Formula & Space group & Functional & Remark & Formation energy [eV per atom] & observed \\
\hline
TaTiPt10 & Pmmm & DFT-r2SCAN & - & -0.61 & - \\
Co2Ni2PtAl5 & P2/m & DFT (LDA) & doubtful: it includes the strain energy of another functional's geometry & -0.72 & - \\
sodium silver carbide NaAgC₂ & P4₂/mmc & DFT-r2SCAN & - & 0.45 & - \\
NaAlSiO₄ & I4̄ & DFT (LDA) & doubtful: it includes the strain energy of another functional's geometry & -3.05 & NaAlSiO4 (carnegieite): formation enthalpy -2104.3 kJ/mol (298 K) \\
strontium hafnium lead oxide SrHfPb₂O₆ & P4mm & DFT-HSE06 & - & -2.16 & - \\
cadmium beryllium sulfide Cd₂Be₅S₇ & R3m & DFT-PBEsol & - & -0.84 & - \\
intermetallic MgPd₅Al₄ & P4/mmm & OFR2 & - & -0.84 & - \\
Ga6BAs7 & R3m & DFT-r2SCAN & - & -0.31 & - \\
cesium lead antimonide Cs₃PbSb₃ & Cm & MACE-MPA-0 (machine-learned potential) & - & -0.37 & - \\
rubidium beryllium arsenide RbBe₄As₃ & P4/mmm & DFT-PBEsol & - & -0.25 & - \\
scandium titanium phosphide Sc₃Ti₅P₈ & R3̄m & DFT-PBEsol & - & -1.32 & - \\
Pb₄HgS₃Se₂ & I4/mmm & DFT-PBEsol & - & -0.42 & - \\
yttrium nitride Y₃N₂ & R3̄m & DFT-PBEsol & - & -1.46 & - \\
Fe2Pt2PdNi & P4mm & DFT-r2SCAN & doubtful: it includes the strain energy of another functional's geometry & -0.18 & - \\
tantalum niobium tin selenide Ta₂NbSnSe₈ & Pmm2 & rev-vdW-DF2 & - & -0.59 & - \\
Ir2PtAl3 & Cmmm & DFT-HSE06 & - & -1.13 & - \\
intermetallic W₂Ir₃Ru₃ & P3̄m1 & DFT-PBEsol & - & -0.27 & - \\
indium tin antimonide InSnSb & R3m & DFT-r2SCAN & - & 0.01 & - \\
Zr3Nb5Si8 & Pm & DFT-PBEsol & - & -0.77 & - \\
hafnium zirconium chromium carbide HfZr₂CrC₄ & C2/m & DFT-HSE06 & - & -0.59 & - \\
intermetallic Mn₄Fe₄Co & I4/mmm & MACE-MPA-0 (machine-learned potential) & - & 0.05 & - \\
Y2Ni3AlGe4 & P-4m2 & DFT-r2SCAN & - & -0.70 & - \\
intermetallic CuInSn₆ & R3̄ & DFT-r2SCAN & doubtful: it relaxed to a cell whose proportions differ from the given one's by over 8% & 0.16 & - \\
intermetallic AuSnBi & P4̄3m & TM & doubtful: it includes the strain energy of another functional's geometry & -0.05 & - \\